DFT results

| Formula | Case | Functional | Remark | Quadrupole coupling C_Q of ⁶⁷Zn [MHz] |
|---|---|---|---|---|
| a-InGaZnO4 (cooling rate 270 K/ps) | Zn atom (bonded to 4 O; 3.82 Å from the defect) at an O vacancy (charge +2; the missing O was bonded to 2 In and 1 Ga; nearest metals In at 2.6 Å, In at 2.6 Å, Zn at 2.8 Å, In at 2.9 Å and Ga at 3.1 Å) | HSE06 on r2SCAN geometries | such values missed their lab check; a learned potential made the glass | 43.3 |